Calculated properties

Formula; Space group; Functional; Mean interband ε2 from 800 to 2500 nm
Ag4InP10; R3m; DFT-r2SCAN; 3.1